Formula & Symmetry & System & Theory & Result \\
\hline
KHgBr3 & Pm-3m & - & HSE06 & density of electronic states g(E) within roughly 0.2 eV on either side of the Fermi level 0.102 states/eV per atom; polycrystalline shear modulus in the Voigt-Reuss-Hill approximation 8.84 GPa; E_Hill 23.91 GPa; C11 43.82 GPa; C12 18.73 GPa; C44 6.97 GPa \\
Ti3InN & Pm-3m & -1.2% biaxial strain in the (111) plane & HSEsol & computed E_gap 0.0 eV \\
α-O & C2/m, monoclinic & (100)-plane biaxial strain: -1.5% & LDA & magnetization M 1.0 μB/atom \\
C2H12In2N2 & P21/c, monoclinic & - & r²SCAN+D3(BJ) & computed minimum vertical band gap 4.452 eV \\